the sublimation 1/2 Al2(C6H11O)2Cl4(s) → AlC6Cl2H11O(g) (C6H11O has SMILES [O-]C1CCCCC1) (molecular crystal, sp. gr. P-1, Z(primitive) = 1) was studied in rev-vdW-DF2 (remark: this method missed its lab check on differences between like compounds; probably too high, as the crystal has no thermal expansion or disorder), where its entropy of sublimation at 298 K and 1 bar equals 229 J/(mol K).

Within rev-vdW-DF2, solid Ga(Me)3 (C2/c molecular crystal with 8 formula units in the primitive unit cell) (remark: this method missed its lab check on differences between like compounds; probably too high, as the crystal has no thermal expansion or disorder; a very soft mode may overstate the entropy and pressure) is found to have an entropy of sublimation at 298 K and 1 bar of 171 J/(mol K).

Within rev-vdW-DF2, the reaction (1/2) Mn₂(CO)₁₀(cr) → MnC₅O₅(g) (2 formula units per primitive cell of the C2/c molecular crystal) (remark: this method missed its lab check on differences between like compounds; probably too high, as the crystal has no thermal expansion or disorder) is found to have an entropy of sublimation at 298 K and 1 bar of 214 J/(mol K).

Within rev-vdW-DF2, solid Al(C4H14BN2)2H (C4H14BN2 has SMILES CN(C)[BH2-]N(C)C) (molecular crystal, space group Pnn2, 2 formula units per primitive cell, an ordered model of a disordered crystal) (remark: this method missed its lab check on differences between like compounds; probably too high, as the crystal has no thermal expansion or disorder) is found to have an entropy of sublimation at 298 K and 1 bar of 195 J/(mol K).

Within rev-vdW-DF2, the sublimation Mo2Cl10(s) → Mo2Cl10(g) (molecular crystal, space group C2/m, 3 formula units per primitive cell) (remark: this method missed its lab check on differences between like compounds; probably too high, as the crystal has no thermal expansion or disorder; the crystal's vibrations may need more k-points; the crystal's electronic state is unsure) is found to have an entropy of sublimation at 298 K and 1 bar of 210 J/(mol K).

solid C6H18SSi2 (SMILES C[Si](C)(C)S[Si](C)(C)C) (C2/c molecular crystal with 2 formula units in the primitive unit cell) was studied in rev-vdW-DF2 (remark: this method missed its lab check on differences between like compounds; probably too high, as the crystal has no thermal expansion or disorder), where its entropy of sublimation at 298 K and 1 bar equals 201 J/(mol K).

solid Ru(C5H5)2 (molecular crystal, space group Pnma, 4 formula units per primitive cell) was studied in rev-vdW-DF2 (remark: this method missed its lab check on differences between like compounds; probably too high, as the crystal has no thermal expansion or disorder), where its entropy of sublimation at 298 K and 1 bar equals 181 J/(mol K).

SiCl$_{4}$ (solid) (P21/c molecular solid, 4 f.u. in each primitive cell, hypothetical packing borrowed from the analogous germanium compound) was studied in rev-vdW-DF2 (remark: this method missed its lab check on differences between like compounds; probably too high, as the crystal has no thermal expansion or disorder), where its entropy of sublimation at 298 K and 1 bar equals 151 J/(mol K).

solid Si3O2Cl8 (SMILES Cl[Si](Cl)(Cl)O[Si](Cl)(Cl)O[Si](Cl)(Cl)Cl) (molecular crystal in the Pnma structure, primitive cell containing 4 formula units) was studied in rev-vdW-DF2 (remark: this method missed its lab check on differences between like compounds; probably too high, as the crystal has no thermal expansion or disorder; a very soft mode may overstate the entropy and pressure), where its entropy of sublimation at 298 K and 1 bar equals 220 J/(mol K).

Within rev-vdW-DF2, the sublimation Hf2(NMe2)8(s) → Hf2(NMe2)8(g) (C2/c molecular crystal with 2 formula units in the primitive unit cell) (remark: this method missed its lab check on differences between like compounds; probably too high, as the crystal has no thermal expansion or disorder; a very soft mode may overstate the entropy and pressure) is found to have an entropy of sublimation at 298 K and 1 bar of 238 J/(mol K).

Within rev-vdW-DF2, the sublimation In2(C6H12NO)2(Me)4(s) → In2(C6H12NO)2(Me)4(g) (C6H12NO has SMILES CC([O-])=NC(C)(C)C) (molecular crystal, space group P-1, hypothetical packing copied from the Al analogue) (remark: this method missed its lab check on differences between like compounds; probably too high, as the crystal has no thermal expansion or disorder) is found to have an entropy of sublimation at 298 K and 1 bar of 260 J/(mol K).

solid C6H18Ge2S (SMILES [CH3][Ge]([CH3])([CH3])[S][Ge]([CH3])([CH3])[CH3]) (molecular crystal, space group C2/c, 2 formula units per primitive cell, hypothetical packing copied from the Si analogue) was studied in rev-vdW-DF2 (remark: this method missed its lab check on differences between like compounds; probably too high, as the crystal has no thermal expansion or disorder), where its entropy of sublimation at 298 K and 1 bar equals 206 J/(mol K).

Within rev-vdW-DF2, the sublimation 1/2 Ga2(C2H7N2)2H4(s) → GaC2H9N2(g) (C2H7N2 has SMILES CN(C)[NH-]) (molecular crystal, space group Cc, 2 formula units per primitive cell) (remark: this method missed its lab check on differences between like compounds; probably too high, as the crystal has no thermal expansion or disorder) is found to have an entropy of sublimation at 298 K and 1 bar of 208 J/(mol K).

solid In(C7H13N2)(Me)2 (C7H13N2 has SMILES CN=C(C)C=C(C)[N-]C) (molecular crystal, space group P21212, hypothetical packing copied from the Al analogue) was studied in rev-vdW-DF2 (remark: this method missed its lab check on differences between like compounds; probably too high, as the crystal has no thermal expansion or disorder; the real compound may be bridged, and far less volatile; a very soft mode may overstate the entropy and pressure), where its entropy of sublimation at 298 K and 1 bar equals 219 J/(mol K).

solid Cr(C8H10)(CO)3 (C8H10 has SMILES Cc1cccc(C)c1) (P21/m molecular crystal with 2 formula units in the primitive unit cell) was studied in rev-vdW-DF2 (remark: this method missed its lab check on differences between like compounds; probably too high, as the crystal has no thermal expansion or disorder), where its entropy of sublimation at 298 K and 1 bar equals 208 J/(mol K).

solid Ni(C6H9O2)2 (C6H9O2 has SMILES CC(=O)C(C)=C(C)[O-]) (molecular crystal, sp. gr. P-1, Z(primitive) = 1) was studied in rev-vdW-DF2 (remark: this method missed its lab check on differences between like compounds; probably too high, as the crystal has no thermal expansion or disorder; a free molecule has an imaginary mode), where its entropy of sublimation at 298 K and 1 bar equals 237 J/(mol K).